Simulation summary

formula	symmetry	method	net moment [μB per atom]
NaFeSe₃	R3̄	PBEsol+SOC	0.00
Sc₂MnFeAu₈	I4/mmm	LDA (VWN)	0.58